NaLiO$_{2}$ [P$\bar{6}$m2]
functional: OFR2
remark: doubtful: the cell and its end members may not have kept one structure
mixing enthalpy with respect to P$\bar{6}$m2 LiO and P$\bar{6}$m2 NaO: 178.8 meV/atom